First-principles data

LiInSSe (I2₁2₁2₁), uniaxial [100] strain of +3%
functional: DFT-PBEsol
E(ε) − E(0): 1.510 meV atom⁻¹
uniaxial stress (tension positive): 0.699 GPa